DFT results

| Compound | Symmetry | System | Functional | Result |
|---|---|---|---|---|
| HgCdSSe | R3m | -0.5% strain applied along the [0001] axis | Stillinger-Weber (force field) | lowest optical phonon frequency at Γ (imaginary shown as negative) 64.80 1/cm |
| Pb2KPCl2 | P-6m2 | under 6 GPa | PBE+D3(BJ) | lowest optical phonon frequency at Γ (imaginary shown as negative) 56.72 1/cm |
| Al3InAsSb3 | Cm | - | PET-OMat-S (machine-learned potential) | lowest optical phonon frequency at Γ (imaginary shown as negative) 37.19 1/cm |
| bismuth tellurium chloride (BiTeCl) | - | atomically thin sheet, uniaxially strained by +1.6% along a shortest lattice vector | PBEsol | lowest optical phonon frequency at Γ (imaginary shown as negative) 93.99 1/cm |
| Fe-Co-Ni compound Fe2Co3Ni3 | P4mm | - | EAM (force field) | lowest optical phonon frequency at Γ (imaginary shown as negative) 146.8 1/cm |
| Pt-Mg compound PtMg2 | Fm-3m | - | MACE-MPA-0 (machine-learned potential) | lowest optical phonon frequency at Γ (imaginary shown as negative) 183.4 1/cm |
| barium hafnium selenide Ba2Hf7Se16 | R-3 | - | SevenNet-l3i5+D3(BJ) (machine-learned potential) | lowest optical phonon frequency at Γ (imaginary shown as negative) 41.80 1/cm |
| BaSrSnTiO6 | Pmm2 | - | LDA | lowest optical phonon frequency at Γ (imaginary shown as negative) 72.27 1/cm; mean electronic dielectric constant ε_∞ 4.971; n_∞ (orientational average) 2.230 |
| alpha-titanium | P6_3/mmc | - | PBEsol | lowest optical phonon frequency at Γ (imaginary shown as negative) 123.0 1/cm |
| tantalum vanadium nitride TaVN2 | P-6m2 | +2% biaxial strain in (0001), no Poisson relaxation | PBEsol | lowest optical phonon frequency at Γ (imaginary shown as negative) 215.2 1/cm |
| AgCu2Al | R-3m | - | PET-MAD-S 1.6 (machine-learned potential) | lowest optical phonon frequency at Γ (imaginary shown as negative) 73.07 1/cm |
| copper manganese selenide CuMnSe2 | P3m1 | - | PET-OMat-S (machine-learned potential) | lowest optical phonon frequency at Γ (imaginary shown as negative) 40.15 1/cm |
| hcp elemental lead | - | - | PET-OMat-S (machine-learned potential) | lowest optical phonon frequency at Γ (imaginary shown as negative) 31.01 1/cm |
| ordered CdSe0.5Te0.5 | P3m1 | -0.5% biaxial strain parallel to (11-20) | LDA | lowest optical phonon frequency at Γ (imaginary shown as negative) 28.06 1/cm |
| Ti-V-Mo compound Ti2V3Mo3 | Pmm2 | - | PET-OMat-S (machine-learned potential) | lowest optical phonon frequency at Γ (imaginary shown as negative) 93.25 1/cm |
| Hg2Zn2SeTe3 | Pmm2 | - | SevenNet-0 (machine-learned potential) | lowest optical phonon frequency at Γ (imaginary shown as negative) 25.19 1/cm |
| Hf-Ag compound Hf2Ag | I4/mmm | - | r²SCAN | lowest optical phonon frequency at Γ (imaginary shown as negative) 106.1 1/cm |
| PbGePAs | R3m | - | MACE-MPA-0+D3(BJ) (machine-learned potential) | lowest optical phonon frequency at Γ (imaginary shown as negative) 12.55 1/cm |
| AlNbO4 | P-4m2 | - | PBEsol | lowest optical phonon frequency at Γ (imaginary shown as negative) 29.27 1/cm |
| ordered InP0.5As0.5 | P3m1 | - | PBE+D3 | lowest optical phonon frequency at Γ (imaginary shown as negative) 36.59 1/cm |
| ordered Hf0.5Zr0.5N | P-6m2 | - | PET-OMAD-S (machine-learned potential) | lowest optical phonon frequency at Γ (imaginary shown as negative) 151.1 1/cm |
| titanium tin oxide Ti2SnO6 | C222 | in the unit cell of SnGe2O6 | SevenNet-l3i5 (machine-learned potential) | lowest optical phonon frequency at Γ (imaginary shown as negative) -144.7 1/cm |
| β-indium(II) selenide | - | -0.8% biaxial strain parallel to (0001) | PBE+D3 | lowest optical phonon frequency at Γ (imaginary shown as negative) 19.88 1/cm |
| S | P3121 | +2.4% biaxial strain in the (11-20) plane | PET-OMat-S+D3(BJ) (machine-learned potential) | lowest optical phonon frequency at Γ (imaginary shown as negative) 123.7 1/cm |